DFT results

| compound | symmetry | system | method | remark | formation energy [eV/atom] |
|---|---|---|---|---|---|
| Ti<sub>3</sub>GeO<sub>4</sub> | #44 | - | vdW-DF-cx | doubtful: it includes the strain energy of another functional's geometry | -2.30 |
| RuGe | #194 | input structure: wurtzite (B4) | MACE-MPA-0 (machine-learned potential) | - | 0.20 |
| LiGdGe2O6 | C2/c | - | PBE+U | - | -2.64 |
| Lu<sub>3</sub>ZrP<sub>4</sub> | #221 | - | PBE | - | -1.52 |
| TaMoS3Se | P-3m1 | - | PBE+D3(BJ) | - | -0.96 |
| V2RhPd2Ga | P-3m1 | - | PBE | - | -0.29 |
| ZnCd<sub>3</sub>S<sub>4</sub> | #6 | P1 site ordering, fraction of unlike pairs = 42% | PBEsol | - | -0.65 |
| Cd<sub>6</sub>SSe<sub>3</sub>Te<sub>2</sub> | #12 | - | PBEsol | - | -0.39 |